Computed values

Q: What does GFN1-xTB (tight binding) give for Ti (P6/mmm) (-0.5% biaxial strain in the (0001) plane)?
A: The total energy per atom referenced to zero strain is 0.221 meV per atom and the direction-averaged in-plane stress σip (positive for tension) is -1.610 GPa.

Q: What does DFT-LDA give for MgHgS2 (P-4m2) (+2% biaxial strain in the (001) plane)?
A: The total energy per atom referenced to zero strain is 2.654 meV per atom and the direction-averaged in-plane stress σip (positive for tension) is 0.913 GPa.

Q: What does GGA-PBEsol give for Au5Sn (R32) (+2.4% uniaxial strain along [0001]) (remark: doubtful)?
A: The total energy per atom referenced to zero strain is 3.694 meV per atom.

Q: What does MACE-MPA-0 (machine-learned potential) give for Na (Im-3m) (+1.12% shear strain between [110] and [001])?
A: The total energy per atom referenced to zero strain is 0.087 meV per atom and the tangential stress is 0.068 GPa.

Q: What does rev-vdW-DF2 give for GaAlO3 (R3m) (+0.5% biaxial strain in the (0001) plane)?
A: The total energy per atom referenced to zero strain is 0.358 meV per atom and the direction-averaged in-plane stress σip (positive for tension) is 0.775 GPa.

Q: What does Tersoff (force field) give for 3C-SiC (F-43m) (+2% uniaxial strain along [001], other dimensions held)?
A: The total energy per atom referenced to zero strain is 4.878 meV per atom and the stress along the uniaxial loading direction (positive for tension) is 7.482 GPa.

Q: What does RPBE give for ordered Sn₀.₂₅Si₀.₇₅ (P3m1, #156) (-2.4% biaxial strain in the (0001) plane)?
A: The total energy per atom referenced to zero strain is 14.28 meV per atom and the direction-averaged in-plane stress σip (positive for tension) is -4.062 GPa.

Task: estimate the GFN1-xTB (tight binding) result for zinc-blende AlAs (-2.25% biaxial strain in the (001) plane, other dimensions held).
Answer: total energy per atom referenced to zero strain 10.75 meV per atom and direction-averaged in-plane stress σip (positive for tension) -3.733 GPa